| compound | symmetry | case | theory | remark | result |
|---|---|---|---|---|---|
| MnAlSi | Pnma | - | DFT-PBEsol | doubtful | hole effective mass mh* harmonically averaged over directions 1.177 m₀ |
| Al6As8GaIn | Cm, #8 | - | optPBE-vdW | - | hole effective mass mh* harmonically averaged over directions 0.229 m₀ |
| Ge3O8Sn5 | P4mm, #99 | +1.5% biaxial strain in the (001) plane, other dimensions held | rev-vdW-DF2 | - | hole effective mass mh* harmonically averaged over directions 2.265 m₀; strain energy 3.704 meV atom⁻¹; ⟨σ∥⟩ (tension positive) 2.612 GPa |
| HgTe5Zn4 | R3m, #160 | - | DFT-r2SCAN | - | hole effective mass mh* harmonically averaged over directions 0.236 m₀ |
| Br6CsKRe | F-43m, #216 | - | DFT-HSE06 | not the ground state | hole effective mass mh* harmonically averaged over directions 1.909 m₀; largest single-site spin moment (m_max) 2.025 Bohr magnetons |
| Cd2SnTe5Zn2 | Cm, #8 | Cm order with 53% unlike pairs | rev-vdW-DF2 | doubtful | hole effective mass mh* harmonically averaged over directions 0.525 m₀ |
| HgMgTe3Zn | Imm2, #44 | +5.4% shear strain between [010] and [001] | MS-B86bl | - | hole effective mass mh* harmonically averaged over directions 0.220 m₀ |
| GeLi2S4Zn | Aem2, #39 | - | DFT-r2SCAN | doubtful | hole effective mass mh* harmonically averaged over directions 0.704 m₀ |
| Cl2FSn | I4/mmm, #139 | - | DFT-HSE06 | doubtful | hole effective mass mh* harmonically averaged over directions 0.493 m₀ |
| CdHgMgTe4Zn | Pmm2, #25 | - | mBJ | - | hole effective mass mh* harmonically averaged over directions 0.351 m₀ |
| GeO4Sn2Zn | Pm, #6 | - | GAM | - | hole effective mass mh* harmonically averaged over directions 0.527 m₀ |
| GaO3Si | P-31m, #162 | +0.75% shear strain between [1-100] and [0001] | DFT-r2SCAN | - | hole effective mass mh* harmonically averaged over directions 0.604 m₀; strain energy 0.059 meV atom⁻¹; shear stress τ 0.222 GPa |
| γ-O2Te | P2_12_12_1, #19 | +6.75% shear strain between [010] and [100] | TM | - | hole effective mass mh* harmonically averaged over directions 3.402 m₀ |
| CdGaGeInN4 | I-4, #82 | -1% uniaxial strain along [100] | LAK | - | hole effective mass mh* harmonically averaged over directions 0.360 m₀ |
| Mg2O6PbZr | R3, #146 | - | TPSS | doubtful | hole effective mass mh* harmonically averaged over directions 2.134 m₀ |
| CaIn2O4 | I4/mmm, #139 | - | TASK | - | hole effective mass mh* harmonically averaged over directions 1.706 m₀ |